Calculated properties

According to r²SCAN+D4, triclinic CaBr2Cl2 [P-1, triclinic] (remark: doubtful: it includes the strain energy of another functional's geometry) has a mixing enthalpy with respect to P-1 CaCl4 and P-1 CaBr4 of -10.43 meV atom⁻¹.